r²SCAN+rVV10 run on Ti2SbTe2 (P-3m1) finished: net spin moment = 0.0 μB/atom
r²SCAN+U+rVV10 run on NiMnCl6 (R-3) finished: ΔHf = -0.9 eV per atom
DFT-r2SCAN run on L12 Ni3Cu finished: highest magnetic moment on any atom = 0.62 μ_B, magnetic polarization J = 0.47 T, absolute spin polarisation at the Fermi level = 62 %
DFT-PBE run on NiBe2B (Pnma) finished: net spin moment = 0.0 μB/atom
DFT-r2SCAN run on ReNF (Pca2_1), spin-unpolarized finished: ρ_calc = 10.61 g/cc, E_coh = 5.25 eV per atom, Fermi-level density of states = 0.379 per eV per atom
r²SCAN+U+rVV10 run on CoB2O3F2 (Cmc2_1) finished: volume per atom = 10 A^3/atom
optB86b-vdW run on SiH2F2 (Amm2) finished: ρ_calc = 1.19 g/cc
DFT-r2SCAN run on Fe3NiAs2 (Pm) finished: volume per atom = 14 A^3/atom